Simulation summary

SrHfO₃ (R3̄) was studied in r²SCAN, where its m_h (∥ ab) equals 2.8 m₀ and its c-axis hole effective mass equals 4.4 m₀.

Ba2Au3AlGe4 (P-4m2) was studied in r²SCAN, where its theoretical bandgap equals 0.00 eV.

Hf₅GaSb₃ (P6₃/mcm) was studied in r²SCAN, where its elastic tensor component C11 equals 233 GPa, its elastic tensor component C12 equals 84.0 GPa, its elastic tensor component C13 equals 63.3 GPa, its elastic tensor component C33 equals 264 GPa and its elastic tensor component C44 equals 62.5 GPa.

Within r²SCAN, Li4SnSb2 (R-3m) is found to have a density-of-states mass of conduction electrons of 0.87 m₀, a N_c at 300 K of 2e+19 per cm³, an energy separation between the two lowest conduction bands of 0.19 eV, a m_h* of 0.42 m₀, a valence band DOS mass of 1.8 m₀ and a N_v at 300 K of 6e+19 per cm³.

Within r²SCAN, Ra3Bi2O6 (I4/mmm) is found to have a VB1–VB2 splitting of 1.22 eV.

Cd₂InPaO₆ (R3) was studied in r²SCAN, where its conduction-band effective mass equals 0.49 m₀.

PbCl2-type BaBr₂ was studied in r2SCAN+rVV10, where its mean Ba Bader volume equals 27.0 Å3 and its mean Br Bader volume equals 36.8 Å3.

CaMg₂Ga₆ (P6/mmm) was studied in r²SCAN, where its CIE L* equals 90, its CIELAB a* equals -2, its color parameter b* equals 0.00 and its CIELAB chroma equals 2.

Within r²SCAN, Chevrel-phase Mo₃Se₄ is found to have a Mo-site V_zz of 3.21 ×10²¹ V/m², an EFG asymmetry parameter η at the Mo site of 0.55, a magnitude of the Mo quadrupole coupling constant of 1.71 MHz and a position of the highest-frequency peak in the molybdenum NQR spectrum of 0.486 MHz.

Sr₇GeN₆ (Pbcn) was studied in r²SCAN, where its pressure coefficient of the band gap dE_g/dP equals 63.7 meV/GPa, its theoretical band-gap deformation potential dE_g/d ln V equals -4.27 eV, its theoretical volume deformation potential of the minimum direct band gap equals -4.38 eV and its B equals 67.1 GPa.

inverse weberite MnGaF₅·2H₂O was studied in r2SCAN+U, where its mean Mn Bader volume equals 10.1 Å3, its mean Ga Bader volume equals 6.4 Å3, its mean O Bader volume equals 18.0 Å3, its mean H Bader volume equals 1.8 Å3 and its mean F Bader volume equals 14.2 Å3.

C₆H₉Br₂IN₂ (P1̄) was studied in HSE06, where its theoretical direct band gap equals 3.10 eV, its theoretical band gap with SOC equals 2.89 eV and its theoretical smallest direct gap including spin–orbit coupling (SOC) equals 2.96 eV.

Within r²SCAN, ZnF₂ (Pbcn) is found to have a density-of-states mass of conduction electrons of 0.45 m₀, a N_c at 300 K of 7.5e+18 per cm³, an energy separation between the two lowest conduction bands of 4.62 eV, a m_h* of 4.7 m₀, a valence band DOS mass of 13 m₀ and a N_v at 300 K of 1.2e+21 per cm³.

Within r²SCAN, SrRuGa₃ (C2/m) is found to have a nearest-neighbour Ga–Ga distance of 2.42 Å, a Ru–Ga nearest-neighbor distance of 2.43 Å and a Sr–Ga nearest-neighbor distance of 3.18 Å.

BaP8 (P-1) was studied in r²SCAN, where its bulk modulus B equals 41 GPa.

Y2Ir3AuGa4 (P-4m2) was studied in r²SCAN, where its average Y Bader charge equals 1.84 e, its average Ir Bader charge equals -1.48 e, its average Au Bader charge equals -0.80 e and its average Ga Bader charge equals 0.39 e.